DFT results

Q: What does HSE06 give for tetragonal SrAuLiSi2 (I-4m2)?
A: The bulk modulus is 68 GPa.

Q: What does PBEsol+DMFT give for rhombohedral VB2 (R-3m) (+0.8% uniaxial strain along [0001])?
A: The largest lasting moment of a d shell in the paramagnet is 0.120 μB, the largest instantaneous moment of a d shell is 1.768 μB and the mass enhancement of the quasiparticles is 1.183.

Task: estimate the PBEsol result for TaMoW2 (P2/m).
Answer: density of states within about 0.2 eV of the Fermi level 0.377 states/eV per atom, mean Fermi velocity 7.635 10⁵ m/s, shear modulus (Hill average) 127.3 GPa, Young's modulus (Hill average) 332.4 GPa, Drude plasma energy (mean over directions) 6.881 eV and resistivity times mean free path, ρλ (mean over directions) 9.345 10⁻¹⁶ Ω m²

Q: What does LDA give for Mg2ScNbO6 (C2/m)?
A: The calculated smallest direct gap is 2.534 eV.

Task: estimate the LDA result for tetragonal NiIn6 (P4/mmm).
Answer: calculated band gap 0.00 eV

Q: What does MACE-MPA-0+D3(BJ) (machine-learned potential) give for monoclinic Cs2AcLaSeS3 (Pm)?
A: The volume is 33.5 Å³ per atom.

Task: estimate the r2SCAN result for trigonal LaInSi2 (P-3m1) (-1.5% biaxial strain in the (11-20) plane).
Answer: lowest optical phonon at the zone centre (negative if imaginary) 60.66 cm⁻¹

Task: estimate the MACE-MPA-0 (machine-learned potential) result for rhombohedral LiSc2NbO6 (R3) (+1.5% biaxial strain in the (0001) plane).
Answer: energy relative to the unstrained cell 4.600 meV/atom and mean in-plane stress, positive in tension 4.025 GPa